Calculated properties

crystal	space group	system	method	remark	result
dissociation of adsorbed Si2H6 into 2 adsorbed SiH3 on Mo(321) at a Si precoverage of 5.4 nm⁻²	-	1.11 nm² cell	harmonic transition-state theory on optB88-vdW//rev-vdW-DF2	the same calculation in rev-vdW-DF2 missed its lab check on clean surfaces' barriers; an adsorbate has partly split; it may split as it lands; the barrier may be far too high, as the top wasn't joined to the reactant; no saddle, as the path falls straight to the products; further bonds break past the saddle	log₁₀ of the forward rate constant k_f (s⁻¹) at 200 °C 3.2; log₁₀ of the forward rate constant k_f (s⁻¹) at 300 °C 4.8; log₁₀ of the forward rate constant k_f (s⁻¹) at 400 °C 6.0
reaction Ru(C2H5)Cp(CO)2* → Ru(C2H5)Cp(CO)* + CO* on Ru(10-15) precovered with 8.9 CO per nm²	-	1.69 nm² cell	rev-vdW-DF2	this method missed its lab check on clean surfaces' barriers; any barrier to entering the layer is left out	transition-state energy relative to the gas-phase reactant -1.54 eV
m-HfO2	-	Br replacing O, charge +2, spin 1/2, on the O site with 3 Hf at a mean 2.08 Å, about C1 symmetry, nucleus: Hf with 7 O at 2.04 to 2.30 Å, 2.12 Å from the atom with the most spin	HSE06	this charge is never the stable one	Voronoi atomic spin population ρ -0.008 electrons; PAW-sphere p spin population of the atom -0.001 electrons; integrated d spin density inside the atomic PAW sphere -0.008 electrons
GeSe2 in the amorphous state	-	reaction Se-Se + CH3OH → Se-OCH3 + H-Se of one molecule with one Se-Se bond, at one 2.38 Å bond picked for a low transition state, with the attacked Se bonded to 1 Ge and 1 Se, and the leaving Se to 1 Ge and 1 Se at an angle of 96° to the bond	rev-vdW-DF2 on r²SCAN+rVV10 geometries	barely checked against measurements; a learned potential made the glass; probably about 0.2 eV too low, to judge by coupled cluster on molecules; a higher saddle may lie on the way	reaction barrier measured from the molecule's most stable state beside the bond 1.84 eV
europium-doped tetragonal HfO2 (space group P42/nmc) with Eu on 12.5% of its cation sites and compensating vacancies on 3.12% of its O sites	-	stress-free, one quasi-random Hf28Eu4O62 cell	r2SCAN	the same calculation in r2SCAN+rVV10 missed its lab check; the tetragonal cell is distorted, and is tetragonal only on average	ΔE vs. Pca2_1 -12.9 meV per formula unit
reaction Al(CH3CH(CH2)CH3)3* → Al(CH3CH(CH2)CH3)2* + CH3CH(CH2)CH3* on Al-terminated θ-CuAl2(001) precovered with 1.1 iPr-amd per nm²	-	1.83 nm² cell, iPr-amd: N,N'-diisopropylacetamidinate	harmonic transition-state theory on rev-vdW-DF2	this method missed its lab check on clean surfaces' barriers; an adsorbed state may be short-lived; the layer rearranges into a higher form than its reference, and a lower one may exist; the barrier may be far too high, as the top wasn't joined to the reactant; no saddle, as the path falls straight to the products; may be too fast, as any rise to the separated fragments isn't counted	log₁₀ of the forward rate constant k_f (s⁻¹) at 200 °C 5.2; log₁₀ of the forward rate constant k_f (s⁻¹) at 300 °C 6.1; log₁₀ of the forward rate constant k_f (s⁻¹) at 400 °C 6.8
In2O3 in the amorphous state	-	O atom (bonded to 4 In; 3.91 Å from the defect) at interstitial H (charge +1; as a hydroxyl; nearest metals In at 2.4 Å, In at 2.4 Å, In at 2.5 Å, In at 2.7 Å and In at 3.5 Å)	HSE06 on r²SCAN geometries	such values missed their lab check; a learned potential made the glass; the structure isn't a minimum in HSE06	¹⁷O quadrupolar coupling constant C_Q -1.59 MHz
*Rh(CH2CHCH2) → *Rh + *CH2CHCH2 on Rh(100)	-	-	harmonic transition-state theory on optB88-vdW//rev-vdW-DF2	the same calculation in rev-vdW-DF2 missed its lab check on barriers; an earlier saddle may be higher	log₁₀ of the forward rate constant k_f (s⁻¹) at 200 °C 10.4; log₁₀ of the forward rate constant k_f (s⁻¹) at 300 °C 10.8; log₁₀ of the forward rate constant k_f (s⁻¹) at 400 °C 11.1; base-10 logarithm of the per-site reverse rate constant in s⁻¹ at 300 °C and unit coverages 9.9
bare CoSi2(111), ending in a Si-Co-Si trilayer	-	C atom (bonded to 3 H and C; one of 6 alike) of intact adsorbed SiH2(NHtBu)2, coverage 0.91 per nm²	r²SCAN ΔSCF on r²SCAN+rVV10 geometries	not checked against measurements; at best metastable, as a reacted form is lower	core-level C 1s binding-energy shift (relative to C bonded to 3 H and C in gaseous SiH2(NHtBu)2, after adding the adsorbate-free surface's work function) -0.45 eV
AlN	-	N self-interstitial neighboring the N self-interstitial, charge +1, spin 1/2, about C1 symmetry, nucleus: N with 2 N at 1.34 to 1.40 Å and 2 Al at 1.81 to 2.28 Å, part of the defect and with the most spin	HSE06	-	PAW-sphere p spin population of the atom 0.306 electrons
zinc-blende SiC (3C, F-43m) with 3.12% Pb substitution on the C sublattice (1.5×10²¹ dopants/cm³)	-	periodic array of neutral dopants, at the undoped r2SCAN lattice, no spin-orbit coupling	TASK on r²SCAN geometries	not checked against measurements; the conduction band edge is ill-defined	doping-induced energy shift of the bottom level of the split CB edge manifold -0.502 eV; spectral weight carried by the lowest level arising from the conduction-band-edge splitting 31 %; shift with doping of the next-to-lowest level of the split conduction band minimum (CBM) 0.176 eV; unfolding weight of the second CBM sublevel in order of increasing energy 64 %
amorphous InGaZnO4 (cooled at 3 K/ps)	-	O atom (bonded to 2 Ga and 1 Zn; 3.07 Å from the defect) at an O vacancy (charge 0; the missing O was bonded to 1 In, 1 Ga and 1 Zn; nearest metals Zn at 1.5 Å, In at 1.6 Å, Ga at 2.6 Å, Ga at 3.3 Å and In at 3.7 Å)	r2SCAN	such values missed their lab check; a learned potential made the glass	¹⁷O quadrupolar coupling constant C_Q -4.98 MHz; quadrupolar asymmetry parameter η_Q 0.81
gas-phase reaction Mo(MeCp)(CO)(NO) + Si(CH3)(OSiH3)3 → Mo(Si(OSiH3)3)(MeCp)(CH3)(CO)(NO)	-	second reactant: a molecular model of a methyl; surface modeled: a low-k organosilicate	ωB97M-V//ωB97X-D3(BJ)	not checked against measurements; part of the path wasn't followed, so the barrier may be higher	enthalpy of activation at 298 K (singlet pathway, from separated reactants) -12.7 kJ mol⁻¹
gaseous HfCl3(hmds)	-	name: (bis(trimethylsilyl)amido)trichlorohafnium	G0W0@ωB97X-D3(BJ)//ωB97X-D3(BJ)	not checked against measurements	IE of occupied level 19, numbered from the top with degenerate levels merged 16.8 eV; IE of occupied level 20, numbered from the top with degenerate levels merged 22.3 eV; IE of occupied level 21, numbered from the top with degenerate levels merged 22.9 eV; IE of occupied level 22, numbered from the top with degenerate levels merged 23.3 eV; IE of occupied level 23, numbered from the top with degenerate levels merged 24.2 eV; IE of occupied level 24, numbered from the top with degenerate levels merged 24.4 eV
clean GaP(001)-(2×4), heterodimer-terminated	-	reaction AsH2C(CH3)3(g) → AsHC(CH3)3* + H* (dissociative adsorption; AsHC(CH3)3 goes to the Ga atom and H to the P atom) at the two atoms of one dimer (bare Ga and bare P), 2.36 nm² cell	r²SCAN+rVV10	-	length of the newly formed As–Ga bond in the product 2.45 Å; length of the newly formed H–P bond in the product 1.41 Å
gas-phase protolysis SiH3N(CH3)2 + (CH3)3CNH2 → SiH2(N(CH3)2)(NHC(CH3)3) + H2	-	-	PBE0-D3(BJ)//ωB97X-D3(BJ)	-	enthalpy of reaction at 298 K -56.2 kJ mol⁻¹
a-In–Ga–Zn–O with cation ratio In:Ga:Zn = 2:1:3	-	O atom (bonded to 1 In, 1 Ga and 1 Zn; 2.87 Å from the defect) at an O vacancy (charge 0; the missing O was bonded to 2 In, 1 Ga and 1 Zn; nearest metals In at 2.3 Å, In at 2.4 Å, Zn at 2.5 Å, Ga at 3.0 Å and Zn at 3.2 Å)	HSE06 on r²SCAN geometries	such values missed their lab check; a learned potential made the glass	¹⁷O quadrupolar coupling constant C_Q 5.41 MHz
Si	-	substitutional C atom neighboring a substitutional Te atom, in its lowest form at each charge	HSE06	-	relaxation volume at charge +1, Fermi level at the top of the valence band -6.0 Å3; V_rel (q = +1, E_F = CBM) -8.8 Å3; change in formation energy per unit tensile biaxial strain in the (001) plane for charge state +1 with the Fermi level at the valence band maximum 46 meV/%; rate of change of the formation energy with uniaxial-stress tensile strain along [110], q = +1, Fermi energy at the valence band edge, lowest value over orientations -35 meV/%; upper limit over orientations of the formation energy vs. tensile strain slope, uniaxial stress along [110], charge +1, Fermi energy at the valence band edge 78 meV/%
ordered Hf0.5Zr0.5O2	Pc	C replacing O neighboring Sc replacing Hf, polar orthorhombic phase, Hf and Zr in alternate (001) planes, charge +2, spin 1/2, on the O site with 1 Hf and 2 Zr at a mean 2.11 Å, about C1 symmetry, nucleus: O with 1 C at 1.36 Å, 1 Sc at 2.17 Å, 1 Hf at 2.21 Å and 1 Zr at 2.60 Å, 1.36 Å from the atom with the most spin	HSE06	-	oxygen-17 hyperfine interaction tensor eigenvalue closest to zero 5.13 MHz; intermediate-magnitude principal value of the ¹⁷O hyperfine tensor 7.14 MHz; ¹⁷O HFC principal value A_ii (greatest in magnitude) -52.5 MHz; core-polarization contribution to the ¹⁷O isotropic hyperfine coupling constant 15.1 MHz
the second intermediate in the aqueous cleavage of the Si-O bond of SiF3-OGa(OH)2(H2O) (a cluster model of a silicate of Ga) by H3PO4	-	3 further explicit waters, etchant at 1 mol/L, associative path; at this point: adduct	B3LYP-D4/C-PCM	-	Si-O bond distance (bond to the leaving group) 1.781 Å
monoclinic ZrO2	P21/c	Ge on Zr's site next to Si on Zr's site, charge -2	r2SCAN	such values missed their lab check	initial-state O 1s BE shift vs. pristine bulk (one atom, 3.0 Å from defect center) -0.62 eV; initial-state O 1s BE shift vs. pristine bulk (one atom, 3.1 Å from defect center) -0.69 eV; initial-state O 1s BE shift vs. pristine bulk (one atom, 3.4 Å from defect center) 0.29 eV; initial-state O 1s BE shift vs. pristine bulk (one atom, 3.5 Å from defect center) -0.76 eV; initial-state O 1s core-level binding-energy shift relative to the perfect crystal (single atom 4.0 Å from the defect center, lower value of the 2 inequivalent sites at that distance) -0.81 eV; initial-state O 1s core-level binding energy shift relative to the pristine crystal for an atom 4.0 Å from the defect center (higher value of 2 inequivalent site types at that distance) -0.70 eV
amorphous indium zinc oxide with an atomic In:Zn ratio of 1:3	-	Zn atom (neighbours O at 1.88, 1.90 and 1.96 Å; nearest metal Zn at 2.58 Å; 2.14 Å from the defect) with the most spin in its sphere at an O vacancy holding one H (charge 0; as H on metal; the missing O was bonded to 1 In and 3 Zn; nearest metals Zn at 1.6 Å, In at 2.1 Å, Zn at 2.1 Å, Zn at 2.1 Å and Zn at 3.1 Å)	LAK on r²SCAN geometries	a learned potential made the glass; it may ionize in a larger cell; this form is never the stable one in HSE06	s-orbital spin population in the atom's PAW sphere 0.034 electrons; atomic p spin population (PAW sphere) 0.052 electrons; on-site d spin population (PAW sphere) 0.008 electrons
a-In–Ga–Zn–O with cation ratio In:Ga:Zn = 10:1:1	-	O atom (bonded to 3 In at 2.09 to 2.18 Å), defect-free, quenched sample 6	r²SCAN with semicore states	such values missed their lab check; a learned potential made the glass	¹⁷O quadrupolar coupling constant C_Q 2.50 MHz
non-defective Si-O bond near the SiO2-on-Al0.25Ga0.75N interface (polar faces)	-	1.6 Å into the amorphous SiO2 from interface 1, the metal face, (0001), of Al0.25Ga0.75N against SiO2, total charge 0, reaction: Si-O + H2O → Si-OH + H-O	RPBE	one path at one site in one model; may include a change elsewhere in the stack; not checked against measurements	E_a,fwd 1.85 eV; reverse activation energy 3.04 eV; reaction energy ΔE_r (E_FS − E_IS) -1.19 eV
Si2Ti	Fddd	random substitution of silicon by antimony, 2.9 per 100 lattice sites, or 4% of the Si sites, atoms at rest, averaged over directions	PBEsol + Kubo-Greenwood	the extrapolation to zero broadening is over 20% unsure; may be somewhat high, as the method gives the perfect crystal a resistivity too	ρ_0 4.9 μΩ-cm; residual resistivity per unit defect concentration 1.7 μΩ cm per % of sites
polar tetragonal (P4mm) PbTiO3(001) slab between the (001) faces of two short-circuited copper electrodes	-	16 cation planes thick, ending in TiO2 below and PbO above, fcc Cu strained to fit the film, abrupt single-domain model, polarized toward the top interface, reached by spontaneous reversal from the opposite polarity, planes counted from the interface that the polarization points away from	r²SCAN+rVV10	not checked against measurements; the electrode is strained by up to 8.7%	mean Bader charge per cation in cation plane 7 2.31 e; mean Bader charge per cation in cation plane 8 1.43 e; mean Bader charge per cation in cation plane 9 2.31 e; mean Bader charge per cation in cation plane 10 1.43 e; mean Bader charge per cation in cation plane 11 2.31 e; mean Bader charge per cation in cation plane 12 1.43 e
silver (100) surface, bare before adsorption, with 18.1 × 10¹⁴ O atoms/cm² adsorbed	-	1.33 nm² cell	rev-vdW-DF2//r²SCAN+rVV10	a rebuilt layer, which a real surface needn't reach; r2SCAN+rVV10 missed its lab check on level shifts; the slab may be too thin	work function 5.70 eV; Δφ vs. the unmodified surface 1.17 eV
amorphous indium gallium oxide with an atomic In:Ga ratio of 3:1	-	O atom (bonded to 3 In at 2.06 to 2.11 Å), defect-free, quenched sample 6	LAK on r²SCAN geometries	such values missed their lab check; a learned potential made the glass	¹⁷O quadrupolar coupling constant C_Q 4.22 MHz
hydroxylated β-Ga2O3(010) surface with 5.8 terminal and 5.8 bridging OH groups per nm²	-	surface O atom (bonded to H and Ga, and to Ga of the adsorbate; 0.3 Å below the adsorbate-free surface's top heavy atom) beside the adsorbed product of the step O-GaEt2* + O3 → O-GaEt(CH2CH2-OOOH)* (earlier: GaEt3 binds at O-H and loses Et as C2H6), coverage 0.73 per nm²	PBEsol ΔSCF on r²SCAN+rVV10 geometries	its lab check passed, but had no case like this; the product may have lower forms	O 1s core ionization energy (relative to the vacuum level of the surface with no adsorbate, calibrated using one experimental peak) 537.36 eV; O 1s BE shift from the substrate signal 1.59 eV
SeZn	-	N replacing Se, charge -1	r2SCAN	-	nearest-neighbor N–Zn distance (4 Zn atoms) 1.96 Å; N–Zn bond-stretching stiffness for each of the 4 Zn atoms closest to N 7.6 eV/Å²
Hf on Al's site near the interface of amorphous HfO2 on amorphous Al2O3	-	0.4 Å into the amorphous Al2O3 from interface 1, at a site bonded to 5 O	HISS	one site in one model; shallow levels aren't counted	most stable defect charge state with the Fermi energy at the amorphous HfO2 valence-band edge 1 e; stable charge state at the CBM of amorphous HfO2 -1 e
yttrium-doped HfO2, monoclinic P21/c polymorph, 12.5% cation-site substitution, 3.12% of O sites vacant as compensation	-	clamped to the polar phase's (111) plane at +2% biaxial strain, in its own lowest orientation, one quasi-random Hf28Y4O62 cell	r2SCAN	not checked against measurements	relative energy with respect to the ferroelectric Pca2_1 film 6.2 meV per formula unit